Simulation summary

1. Cu2Cd0.5Zn0.5GeS4 [Pmn21, no. 31], statistically disordered mixed crystal: HSE06 theoretical SOC-corrected band gap 1.73 eV, theoretical band gap bowing parameter -0.04 eV
2. AgIn0.75Al0.25Te2 [I-42d], random alloy: HSE06 theoretical SOC-corrected band gap 1.03 eV, theoretical band gap bowing parameter 0.31 eV